formula & space group & theory & result \\
\hline
MnGeTeO₆ & P321 & HSE06+D3 & formation energy -1.56 eV atom⁻¹ \\
La20Mn8AgC12Sb7 & Fm-3m & DFT (PBEsol) & bulk modulus K 73 GPa \\